First-principles data

- magnesium orthovanadate (R-3m, rhombohedral): RPA@r²SCAN E_f -2.74 eV atom⁻¹
- Ga4CO4 (I-4, tetragonal): r²SCAN+D3(BJ)-ATM (remark: doubtful: it includes the strain energy of another functional's geometry) E_f -1.50 eV atom⁻¹
- AgAsO3 (C2/m, monoclinic): SevenNet-0 (machine-learned potential) E_f -0.90 eV atom⁻¹
- Ir7Ga (Fm-3m): HSE06 E_f -0.14 eV atom⁻¹